Calculated properties

We ran DFT-PBEsol on Ca2ZnRu2 (C2/m) and found that its cell volume per atom is 20.1 A^3/atom.
When Ru2Ni4AlGe5 (I4/mmm) is calculated with PET-OMat-S (machine-learned potential) (remark: without LO-TO splitting), the highest phonon wavenumber at q = 0 (without LO–TO splitting) is 289 cm⁻¹.
When Sc2InAlN4 (P2/m) is calculated with hybrid DFT (HSE06), the computed lowest direct bandgap is 2.686 eV.
We ran DFT (r2SCAN) on Y2HfP3 (I4/mmm) and found that its out-of-plane (c-axis) ρλ product is 20.47 10⁻¹⁶ Ω m².